- alpha-Al₂O₃, Si(Al)-Va(Al), charge state 0, total spin 1, approximate point group C1: PBEsol on HSE06 geometries net spin on all the Al atoms -0.01 electrons, net spin on all the O atoms 2.01 electrons, net spin on all the Si atoms 0.00 electrons